DFT results

HfAg2BaO4 in C2/m, (010) facet, film thickness 6.8 Å | PBEsol | ionization energy: 4.81 eV
Ga2ZnS4, (101) slab, ca. 9 Å thick, in the ordered crystal's own setting, outermost S sites occupied by O | LDA | ionization energy: 6.77 eV
orthorhombic tridymite (SiO2) in C2221, (110) facet, film thickness 4.4 Å | HSE06@PBE | ionization energy: 9.74 eV; vs measured: SiO2 (amorphous): ionisation energy 9.4 eV
ZnCd2MgTe4 in Cm, (010) facet, film thickness 4.6 Å | PW91 | ionization energy: 5.55 eV
Ga3P2As in I-4m2, (100) facet, film thickness 3.9 Å | PBEsol | ionization energy: 5.31 eV
PtRbCsCl6 in F-43m, (110) facet, film thickness 7.4 Å | HSE06@PBE | ionization energy: 7.90 eV
SnGe4Se2Te3 in Cm, (010) facet, film thickness 8.2 Å | PBE | ionization energy: 4.62 eV
scheelite-type NaO4I in I41/a, (001) facet, film thickness 11.4 Å | LDA | ionization energy: 8.48 eV
β-Ga2O3, (100) facet, film thickness 6.1 Å | HSE06@PBE | ionization energy: 8.41 eV
baddeleyite-type HfO2, (001) facet, film thickness 10.5 Å | HSE06@PBE | ionization energy: 8.43 eV
AlIn2P2As in P3m1, (11-20) facet, film thickness 6.2 Å | LDA | ionization energy: 5.45 eV
AlLaH6 in R-3m, (11-20) facet, film thickness 6.4 Å | r²SCAN | ionization energy: 5.63 eV